We ran revPBE+D3 on lithium trivanadate (No. 11) (remark: the highest of several in any direction) and found that its νLO(Γ) is 1038 cm^-1. When rock-salt niobium monocarbide is calculated with PBE (remark: the same as its TO mode, since it is a metal in this method), the νLO(Γ) is 517 cm^-1. When calomel (mercury(I) chloride) is calculated with PBE+D3 (remark: the highest of several in any direction), the νLO(Γ) is 271 cm^-1. We ran PBEsol on hübnerite (manganese(II) tungstate) (remark: the highest of several in any direction) and found that its νLO(Γ) is 784 cm^-1. We ran PBE0 on rutile SnO2 (P42/mnm) (remark: the highest of several in any direction) and found that its νLO(Γ) is 756 cm^-1. We ran r²SCAN+rVV10 on berndtite (tin(IV) sulfide) (No. 164) (remark: the highest of several in any direction) and found that its νLO(Γ) is 359 cm^-1. When terbium orthophosphate (No. 141) is calculated with r²SCAN0 (remark: the highest of several in any direction), the νLO(Γ) is 1227 cm^-1. When zircon-type scandium orthophosphate is calculated with PBE0 (remark: the highest of several in any direction), the νLO(Γ) is 1224 cm^-1. We ran B3LYP on ZrSnS3 (No. 62) (remark: it relaxed far from the starting structure; the highest of several in any direction) and found that its νLO(Γ) is 330 cm^-1. We ran r²SCAN+rVV10 on tetragonal strontium tungstate (remark: the highest of several in any direction) and found that its νLO(Γ) is 908 cm^-1. We ran HSEsol on C12A7 (No. 82) (remark: the highest of several in any direction) and found that its νLO(Γ) is 948 cm^-1. When gadolinium orthoferrite perovskite is calculated with BLYP (remark: the highest of several in any direction), the νLO(Γ) is 509 cm^-1. We ran PBE on CaWO4 (I41/a) (remark: the highest of several in any direction) and found that its νLO(Γ) is 870 cm^-1. We ran PBE+D3 on layered LiCoO2 (R-3m) (remark: the highest of several in any direction) and found that its νLO(Γ) is 629 cm^-1. When titanium mononitride is calculated with revTPSS (remark: the same as its TO mode, since it is a metal in this method), the νLO(Γ) is 545 cm^-1. When tetragonal bismuth oxide bromide (No. 129) is calculated with LDA (remark: the highest of several in any direction), the νLO(Γ) is 517 cm^-1.